Calculated properties

crystal  case  method  remark  result
amorphous SiO2 with 4.1 OH per nm²  tetrakis(dimethylamido)hafnium adsorbed on a full inhibitor layer of (dimethylamino)dimethyl(octyl)silane (bound by SiMe2(nOct)(NMe2) + H* → SiC10H23* + C2H7N; 2.8 per nm²), 1.45 nm² cell  transition-state theory on r2SCAN+rVV10  not checked against measurements; one patch of a glass that a learned potential made; the slab has a lower form; with estimated vibrations  Arrhenius activation energy of molecular desorption (250 °C) 0.91 eV; log10 of the prefactor of molecular desorption in s⁻¹ (250 °C) 19.1; log10 of the rate constant of molecular desorption in s⁻¹ (150 °C) 8.2; log10 of the rate constant of molecular desorption in s⁻¹ (250 °C) 10.3; log10 of the rate constant of molecular desorption in s⁻¹ (350 °C) 11.7
aminated m-HfO2(001) with 3.8 bridging NH2/nm² and 3.8 bridging OH/nm²  tetrakis(dimethylamido)hafnium adsorbed, supercell area of 1.06 nm²  r2SCAN+rVV10  not checked against measurements; crowded by its periodic images; the slab has a lower form  molecular adsorption energy (negative if bound) -1.55 eV
bare TiN(100)  reaction [C6H6N]* + Mo(MeCp)(CO)2(NO) → [C6H6N]Mo(MeCp)(CO)(NO)* + CO (Mo(MeCp)(CO)2(NO) = dicarbonyl(methylcyclopentadienyl)(nitrosyl)molybdenum) at a full inhibitor layer of aniline (bound by aniline → C6H6N* + ½ H2; 4.5 per nm²), 1.78 nm² cell  optB88-vdW//r2SCAN+rVV10  not checked against measurements; from a constrained structure, not a true saddle; its electronic state is in doubt  activation barrier (from the adsorbed state) 4.30 eV
pristine W(110)  tetrakis(dimethylamido)hafnium adsorbed on a full inhibitor layer of butanethiol (bound by BuSH → C4H9S* + ½ H2; 6.1 per nm²), surface cell area 1.48 nm², p = 10 Pa  transition-state theory on r2SCAN+rVV10  not checked against measurements; with estimated vibrations  log10 of the equilibrium fractional coverage by the intact molecule, ignoring reactions (250 °C) -11.4
pristine Ru(0001)  reaction Hf(MeCp)2Me2 → C14H19Hf* + H* (by C-H scission; Hf(MeCp)2Me2 = dimethylbis(methylcyclopentadienyl)hafnium) at a full inhibitor layer of butanethiol (bound by BuSH → C4H9S* + ½ H2; 5.7 per nm²), less one molecule per cell,, supercell area of 1.57 nm²  r2SCAN+rVV10  -  reacting C-H distance at the transition state 1.68 Å; reacting H-Ru distance at the transition state 1.69 Å; reacting C-Ru distance at the transition state 2.44 Å
pristine Cu(111)  dicarbonyl(cyclopentadienyl)cobalt adsorbed on a full inhibitor layer of butanethiol (bound by BuSH → C4H9S* + ½ H2; 6.1 per nm²), supercell area of 1.48 nm²  transition-state theory on optB88-vdW//r2SCAN+rVV10  not checked against measurements; with estimated vibrations  log10 of the rate constant of molecular desorption in s⁻¹ (150 °C) 12.3